With RPBE, we obtain for Si substituting for Mo at the Σ3 (111)[1-10] symmetric tilt grain boundary in bcc Mo (one silicon atom for every 0.17 nm² of grain boundary, elongated normal to it at 0 K with transverse dimensions constrained, 30-site bicrystal of least width 4.5 Å, boundaries separated by 14 Å, strain based on the clean bicrystal's length, positive values tensile) a normal stress σ_n (ε = 0%) of 4.2 GPa, a normal stress σ_n (ε = 3%) of 11.7 GPa, a normal stress σ_n (ε = 6%) of 18.0 GPa, a normal stress σ_n (ε = 9%) of 22.9 GPa and a normal stress σ_n (ε = 12%) of 26.3 GPa.